{"formula": "CsCl-type CsI", "sg": "Pm-3m", "xc": "HSE06@PBE", "calculated band gap [eV]": 4.58, "experimental value": "band gap = 6.3 eV (B2 (CsCl-type))"}